DFT results

crystal & symmetry & case & method & remark & result & experimental value \\
\hline
MoCo$_{2}$Au$_{2}$ intermetallic & P$\bar{3}$m1, #164 & - & r²SCAN+SOC & - & magnetic moment 0.69 μB per atom & - \\
Be2HgZnSe4 & P3m1 & - & PET-OMat-S+D3(BJ) (machine-learned potential) & - & Voigt–Reuss–Hill shear modulus 24.09 GPa; Hill-averaged Young's modulus 64.10 GPa; C$_{11}$ 93.24 GPa; C$_{12}$ 41.02 GPa; C$_{13}$ 39.47 GPa; C$_{33}$ 153.5 GPa & - \\
MgHg$_{2}$S$_{3}$ (magnesium mercury sulfide) & Cc, #9 & - & MACE-MPA-0 (machine-learned potential) & without LO-TO splitting & highest optical phonon frequency at Γ 313 1/cm & - \\
pyrite-type SiO$_{2}$ & Pa$\bar{3}$, #205 & - & HSE06 & - & calculated bandgap energy 6.64 eV & SiO2 (quartz, P3121): band gap 9.0 eV (approximate) \\
Mg$_{2}$ZnS$_{3}$ (magnesium zinc sulfide) & P6$_{3}$/mcm, #193 & - & GGA-PBEsol & without LO-TO splitting & highest optical phonon frequency at Γ 372 1/cm & - \\
Hf$_{3}$TiP$_{4}$ (hafnium titanium phosphide) & P3m1, #156 & - & GGA-PBEsol & - & atomic volume 16.9 Å^3/atom & - \\
Ir$_{2}$Si (iridium silicide) & Fm$\bar{3}$m, #225 & - & HSEsol & - & bulk modulus K 297 GPa & - \\
AlW$_{2}$Ti intermetallic & Imm2, #44 & - & GGA-PBEsol & - & atomic volume 15.6 Å^3/atom & - \\
Al2B4AsP5 & Cm & - & MS-PBEl & doubtful: it includes the strain energy of another functional's geometry & AlB$_{2}$As$_{3}$–AlB$_{2}$P$_{3}$ mixing energy (P3m1 endmembers as reference) -1.253 meV/atom & - \\
Sb$_{2}$S$_{2}$Te & R$\bar{3}$m, #166 & ε$_{biax}$ = +1.5% in the (0001) plane, all other strains zero & DD-r²SCANH & - & calculated smallest direct gap 1.129 eV & - \\
beta-Ge$_{3}$N$_{4}$ & - & at a pressure of 10 GPa & r²SCANh & - & calculated bandgap energy 4.09 eV & - \\
Ti$_{2}$MoAl intermetallic & Fm$\bar{3}$m, #225 & - & GGA-PBEsol & - & DOS near E$_{F}$ (about ±0.2 eV) 0.708 states/eV per atom; mean Fermi speed 3.174 10⁵ m/s; isotropically averaged Drude plasma energy 3.561 eV; directionally averaged resistivity–mean free path product 12.10 10⁻¹⁶ Ω m² & - \\
Hg7S3SeTe3 & R3m & - & Stillinger-Weber (force field) & - & bulk modulus K 51 GPa & - \\
2H-MoTe$_{2}$ & P6$_{3}$/mmc, #194 & +4.5% [1$\bar{1}$00]/[0001] shear strain & r²SCAN+rVV10 & - & energy relative to the unstrained structure 2.799 meV/atom; τ$_{shear}$ 0.711 GPa & - \\
AlB2-type CrB$_{2}$ & - & +1.5% biaxial strain parallel to (11$\bar{2}$0) & r²SCAN+SOC & - & magnetic moment 0.69 μB per atom & - \\
Rh$_{2}$Sb (rhodium antimonide) & Fm$\bar{3}$m, #225 & - & GGA-PBEsol & - & bulk modulus K 182 GPa & - \\
NbCr$_{2}$C$_{2}$ (niobium chromium carbide) & R$\bar{3}$m, #166 & - & HSE06 & - & lowest q = 0 optical phonon frequency ν$_{opt}$ (minus sign if imaginary) 120.9 1/cm & - \\
CrIrSe (chromium iridium selenide) & Cmcm, #63 & - & r²SCAN+D3(BJ) & - & crystallographic density D$_{x}$ 10.18 g cm⁻³; mean NN distance 2.438 Å; a-axis length 3.697 Å; length of lattice vector b 15.07 Å; unit-cell edge length c 3.787 Å; ⟨d⟩ from the Se site to its 4 NNs 2.533 Å & - \\
CsRbSn$_{2}$O$_{3}$ (cesium rubidium tin oxide) & C2, #5 & - & MACE-MPA-0 (machine-learned potential) & - & formation energy from the elements -1.54 eV atom⁻¹ & - \\
BaSrAg$_{4}$ intermetallic & Immm, #71 & - & HSE06 & - & atomic volume 29.2 Å^3/atom & - \\
Al4N3P & P-43m & - & AK13 & - & calculated bandgap energy 0.37 eV & - \\
MgAg2SiS4 & P-42m & - & GGA-PBEsol & - & calculated bandgap energy 1.19 eV & - \\
Cs2Na2OIBr & I4mm & - & GGA-PBEsol & without LO-TO splitting & highest optical phonon frequency at Γ 294 1/cm & - \\
CaLa2GeO & P4/mmm & - & HSEsol+SOC & - & calculated bandgap energy 0.00 eV & - \\